## MoTe₂, free-standing 2D crystal, +1.6% in-plane uniaxial strain perpendicular to the shortest lattice vector, other dimensions fixed
r2SCAN results
electron affinity χ: 4.05 eV

## vacancy-ordered double perovskite Rb₂SeBr₆
PBE results
calculated smallest direct gap: 2.018 eV

## orthorhombic PbAg₂GeTe₄ (space group Ama2)
PBEsol results
remark: doubtful: the gap is so narrow that the bands may be inverted
direction-averaged hole mass m_h (harmonic mean): 0.161 m_e

## YInGa4N6 (space group Cm)
PBE results
shortest Y–X distance (X in the first shell): 2.258 Å
longest Y–neighbour distance in the first coordination sphere: 2.328 Å